Co₃RhSi₄ [R3], +0.8% biaxial strain parallel to (0001); MACE-MPA-0 (machine-learned potential); E(ε) − E(0): 1.779 meV/atom; mean in-plane stress σ_∥ (positive = tensile): 3.129 GPa
ordered SnS₁.₅Se₀.₅ [P2/m]; PET-OMAD-S+D3(BJ) (machine-learned potential); volume per atom: 22 Å^3/atom
elpasolite AlNaRb₂F₆ [Fm3̄m]; DFT-r2SCAN; volume per atom: 14 Å^3/atom
Ga₅BAs₆ [P3m1], +3% biaxial strain parallel to (101̄0); HSEsol (remark: doubtful: the gap is so narrow that the bands may be crossed or inverted); computed minimum direct band gap: 0.134 eV
ZnPbSe₂ [P3m1], external pressure of 2 GPa; DFT-PBEsol; volume per atom: 28 Å^3/atom
MoNbCN [P3m1], under biaxial strain of +2.4% in the (0001) plane, other dimensions fixed; WC; electronic density of states near the Fermi level (within about 0.2 eV): 0.385 states/eV per atom
NiTe [P63/mmc], on the lattice of PdTe; DFT-PBEsol; direction-averaged resistivity scaling figure of merit (ρ_0λ): 8.929 10⁻¹⁶ Ω m²; resistivity–mean free path product in the basal plane: 10.85 10⁻¹⁶ Ω m²; ρλ along the c-axis: 6.594 10⁻¹⁶ Ω m²
MoSeTe [P6₃mc], +1.6% biaxial strain parallel to (0001); PBEsol0; computed minimum direct band gap: 2.372 eV
BiSn [Cmce], -2.25% strain applied along the [010] axis; DFT-PBE; electronic density of states near the Fermi level (within about 0.2 eV): 0.544 states/eV per atom; E(ε) − E(0): 3.086 meV/atom; uniaxial stress (tension positive): -1.438 GPa
ordered Hf₀.₂₅Zr₀.₇₅Se₂ [P4̄3m], external pressure of 2 GPa; DFT-PBEsol; volume per atom: 23 Å^3/atom
Cd3GaN [Pm-3m]; PET-OMat-S (machine-learned potential); lowest zone-center optical phonon frequency (negative if imaginary): -27.07 cm⁻¹
MoCrSi2 [P21], +1.6% biaxial strain in the (100) plane; DFT-r2SCAN; computed band gap E_g: 0.0 eV
NbAg₃Se₄ [P4̄2m]; DFT-PBEsol; mass density: 6.150 g/cm³; nearest-neighbor distance averaged over all atoms: 2.526 Å
Si₅Ge₇ [P3]; PET-OMAD-S (machine-learned potential); volume per atom: 21 Å^3/atom
NbMnAs₂ [P3̄m1], -1% biaxial strain parallel to (0001); DFT (LDA); magnetic moment per atom: 0.5 μB/atom
MnS2 [R-3m]; rev-vdW-DF2; electronic density of states near the Fermi level (within about 0.2 eV): 0.406 states/eV per atom; average v_F: 2.574 10⁵ m/s; spin polarization near the Fermi level: -20.80 %; highest spin magnetic moment among all atomic sites: 2.712 μB; energy relative to the pyrite phase: -0.500 meV/atom [experiment: MnS2 (pyrite, Pa-3): ordered moment = 5 μB (for Mn)]